Calculated properties

crystal & case & theory & DOS near EF (about ±0.2 eV) [states/eV per atom] \\
\hline
211 MAX phase AlCNb2 & uniaxial strain ε = +3.6% along [0001] & DFT (LDA) & 0.401 \\